Computed values

We ran r²SCAN on Cu migration by the vacancy mechanism in NbSi2 (P6222) (on Si's site, paired with a vacancy of Si) and found that its copper Bader net charge in the minimum-energy state is -0.27 e, its magnetic moment of the copper atom in the minimum-energy configuration is 0 μB, its ground-state relaxation volume is 0.2 Å3, its minimum Cu-Si distance in the ground state is 2.46 angstrom and its minimum Cu-Nb distance in the ground state is 2.67 angstrom.
We ran r²SCAN on an additional copper atom in the amorphous Ga2O3 matrix (charge state +1, averaged over cells) (remark: a learned potential made the glass) and found that its Q_Bader(Cu) at the initial minimum of the migration path is 0.70 e, its net magnetic moment (spin) before the hop is 0.0 μB, its nearest-neighbor distance of Cu in the initial state of migration is 1.81 angstrom and its strain energy of the glass in the initial state of migration is 0.70 eV.